DFT results

We ran DFT (r2SCAN) on the Nb5Ge3(211) surface [#140] and found that its work function φ is 4.26 eV.
When the Pt3S2(0001) surface [#155] is calculated with DFT (r2SCAN) (remark: perhaps lowered by a distortion), the γ_surf is 0.18 J/m2.
We ran DFT (r2SCAN) on IrRu3 [#194] and found that its V/N is 13.7 A^3/atom.
When the Rh2HoP2(101) surface [#129] is calculated with DFT (r2SCAN), the work function φ is 3.31 eV.